DFT results

rev-vdW-DF2 run on formation of CH3CH(CH3)CH3* and TaBr4* from Ta(CH3CH(CH2)CH3)Br4* and H* on the Al termination of Al3Ta(110) finished: Ta-C distance in the transition state (breaking bond) = 2.52 Å, C-H distance in the transition state (forming bond) = 1.47 Å, magnitude of the transition state's imaginary frequency (rigid slab) = 619 cm-1, net Bader charge on the adsorbate in the transition state = -1.67 e, zero-point correction to the forward barrier = -0.01 eV
rev-vdW-DF2 run on Ta(CH3)2Cl* → Ta(CH3)Cl* + CH3* on Si-terminated TaSi2(10-12) finished: Ta-C distance in the transition state (breaking bond) = 3.70 Å, magnitude of the transition state's imaginary frequency (rigid slab) = 38 cm-1, net Bader charge on the adsorbate in the transition state = -0.15 e, zero-point correction to the forward barrier = -0.02 eV
rev-vdW-DF2 run on Ta(CH3)2Cl* → Ta(CH3)Cl* + CH3* on the N-terminated ε-TaN(10-11) surface finished: Ta-C distance in the transition state (breaking bond) = 3.08 Å, magnitude of the transition state's imaginary frequency (rigid slab) = 93 cm-1, net Bader charge on the adsorbate in the transition state = 0.09 e, zero-point correction to the forward barrier = -0.03 eV